Calculated properties

HSE06 predicts that V_Cu (q = 0) in trigonal Mg-Y-Au-Cu compound Mg₃Y₃AuCu₂ in P31m (27-atom cell) has a density of states within about 0.4 eV of the Fermi level of 0.668 states/eV per atom.

OFR2 predicts that V_Pt (q = 0) in trigonal zirconium tantalum platinum selenide ZrTa₂Pt₂Se₁₀ in P3̄m1 (45-atom cell) has a density of states within about 0.4 eV of the Fermi level of 0.361 states/eV per atom.